Calculated properties

* monoclinic Rb₃CaAs₂O₈ [C2/m]: r2SCAN meta-GGA As quadrupolar coupling magnitude 21.0 MHz, highest zero-field quadrupole resonance frequency of the As nuclei 10.5 MHz
* monoclinic sodium copper titanium telluride (Na₂Cu₂TiTe₄) [C2/m]: r2SCAN+rVV10 Cu quadrupolar coupling magnitude 4.35 MHz, highest zero-field quadrupole resonance frequency of the Cu nuclei 2.20 MHz, titanium electric field gradient (V_zz) -1.60 ×10²¹ V/m², η_Q(Ti) 0.64, Ti quadrupolar coupling magnitude 9.56 MHz, highest zero-field quadrupole resonance frequency of the Ti nuclei 1.96 MHz
* trigonal cesium indium tin chloride (CsInSnCl₆) [P312]: r2SCAN+rVV10 Cl quadrupolar coupling magnitude 19.0 MHz, highest zero-field quadrupole resonance frequency of the Cl nuclei 10.5 MHz
* orthorhombic ZnLa₄GeO [Cmcm]: r2SCAN meta-GGA Ge quadrupolar coupling magnitude 33.1 MHz, highest zero-field quadrupole resonance frequency of the Ge nuclei 5.51 MHz, oxygen electric field gradient (V_zz) 5.02 ×10²¹ V/m², η_Q(O) 0.00, O quadrupolar coupling magnitude 3.11 MHz, highest zero-field quadrupole resonance frequency of the O nuclei 0.933 MHz
* tetragonal rubidium calcium europium phosphide (Rb₂CaEuP₂) [P4̄m2]: r2SCAN+rVV10 Ca quadrupolar coupling magnitude 2.25 MHz, highest zero-field quadrupole resonance frequency of the Ca nuclei 0.482 MHz, europium electric field gradient (V_zz) 9.98 ×10²¹ V/m², η_Q(Eu) 0.00, Eu quadrupolar coupling magnitude 218 MHz, highest zero-field quadrupole resonance frequency of the Eu nuclei 65.4 MHz
* rhombohedral rubidium potassium magnesium bromide (Rb₃K₃MgBr₈) [R3̄m]: r2SCAN+rVV10 K quadrupolar coupling magnitude 1.85 MHz, highest zero-field quadrupole resonance frequency of the K nuclei 1.02 MHz, magnesium electric field gradient (V_zz) -0.05 ×10²¹ V/m², η_Q(Mg) 0.00, Mg quadrupolar coupling magnitude 0.242 MHz, highest zero-field quadrupole resonance frequency of the Mg nuclei 0.072 MHz
* tetragonal Sc-Ti-Co compound ScTiCo₂ [P4/mmm]: r2SCAN meta-GGA Ti quadrupolar coupling magnitude 4.43 MHz, highest zero-field quadrupole resonance frequency of the Ti nuclei 0.950 MHz, cobalt electric field gradient (V_zz) 0.26 ×10²¹ V/m², η_Q(Co) 0.93, Co quadrupolar coupling magnitude 2.65 MHz, highest zero-field quadrupole resonance frequency of the Co nuclei 0.516 MHz
* tetragonal Ir-Cu-Ga compound Ir₂CuGa₂ [P4/mbm]: r2SCAN meta-GGA Ga quadrupolar coupling magnitude 25.1 MHz, highest zero-field quadrupole resonance frequency of the Ga nuclei 13.7 MHz